r²SCAN+rVV10 run on a free-standing (011) film of 8 cation layers cut from polar orthorhombic (Pca21) HfO2, polar axis c, with 1 H2O taken up on each face per 37 Å² cell (remark: not checked against measurements) finished: bulk-referenced out-of-plane strain between cation planes 7 and 8 (labeled from the face with positive bound polarization charge) = -10.9 %